Calculated properties

[HSE06] Au₂AgSn₃In₂ [C222], constrained to the Au₂Ni₃AgIn₂ lattice: near-Fermi-level density of states (DOS, window half-width ≈ 0.2 eV) = 0.302 states/eV per atom
[r2SCAN] Mg₂Sc₂MoWO₈ [C2/m] (remark: not the ground state; doubtful: the cells may be in different spin or electronic states, so their differences needn't come from the stated change): ρ = 5.562 g/cm^3, average nearest-neighbor distance ⟨d_NN⟩ = 2.008 angstrom, a = 10.59 angstrom, b-axis length = 6.339 angstrom, length of lattice vector c = 5.792 angstrom, cell angle beta (conventional cell) = 123.0 degrees
[LDA] Ti₄PAsBiSb [P2/m]: calculated band gap = 0.00 eV
[GW (G₀W₀@PBE)] sodium hexachlorozirconate [I4/m]: calculated band gap = 6.24 eV
[rVV10] PbSbO₂F [P2₁/m]: lowest optical phonon frequency at Γ (imaginary shown as negative) = 45.00 1/cm
[HSE06] Ru2NiAl3 [Cmmm]: near-Fermi-level density of states (DOS, window half-width ≈ 0.2 eV) = 0.170 states/eV per atom
[r2SCAN] HfZr₂TiN₄ [P6̄m2]: E_form = -1.83 eV atom⁻¹
[r2SCAN] Cs₂Cd₂SPo₂ [C2/m]: average volume per atom = 40.0 Å³/atom
[LDA] Na2Ga2O2SSe [Pm]: calculated smallest direct gap = 2.188 eV
[HISS+SOC] BaCa₂Ag [P4/mmm]: average volume per atom = 40.3 Å³/atom
[rev-vdW-DF2] Mg₂SeBr₂ [P3̄m1]: average volume per atom = 24.2 Å³/atom
[PBE0] Mg₅ZnTe₃Se₃ [R3]: calculated band gap = 3.27 eV
[r2SCAN] IrPd₂Zn [I4/mmm]: ρ = 13.62 g/cm^3, average nearest-neighbor distance ⟨d_NN⟩ = 2.715 angstrom, a = 3.891 angstrom, length of lattice vector c = 7.577 angstrom, average of the 12 shortest interatomic distances from the Pd site = 2.727 angstrom
[PET-MAD-S 1.6 (machine-learned potential)] beryllium sulfide [P4₂/mnm], +1.5% (001) biaxial strain: E_strain = 3.648 meV/atom, average in-plane stress (tensile positive) = 2.563 GPa
[r2SCAN] ordered Sn₀.₁₂₅Ge₀.₁₂₅Si₀.₇₅ [Cm]: E_form = 0.07 eV atom⁻¹
[LDA] Ga8P5Sb3 [Pm] (remark: doubtful: it includes the strain energy of another functional's geometry): E_form = -0.25 eV atom⁻¹
[PET-OMat-S (machine-learned potential)] CaLa2AgAl3Ge2 [Amm2]: B_0 = 63 GPa
[PBEsol] CoPtNi [Imm2]: average volume per atom = 12.1 Å³/atom
[WC] Cs2Ag2SeTe [P-6m2], on the lattice of Rb2Ag2SeTe (remark: doubtful: the gap is so narrow that the bands may be crossed or inverted): calculated smallest direct gap = 0.109 eV
[r2SCAN] Be₂PN₃ [Cmc2₁], at p = 2.5 GPa: lowest optical phonon frequency at Γ (imaginary shown as negative) = 332.5 1/cm, mean electronic dielectric constant ε_∞ = 4.340, long-wavelength index of refraction (isotropic average) = 2.083
[vdW-DF3-opt1] NbMo₂Se₂Te₄ [P3m1], at p = 4.5 GPa: average volume per atom = 22.6 Å³/atom
[PBEsol] Pb2AlTaO6 [Fm-3m]: mean electronic dielectric constant ε_∞ = 6.582, long-wavelength index of refraction (isotropic average) = 2.566, double refraction (n_e − n_o) = 0.000
[r2SCAN] Cd₃Hg₂S₄Te [Imm2], at p = 1 GPa: longest S–neighbour distance in the first coordination sphere = 2.577 angstrom, volume strain ε_V = -1.743 %
[LDA] CaCdZn₂Te₄ [R3m]: average electron effective mass = 0.09 m_e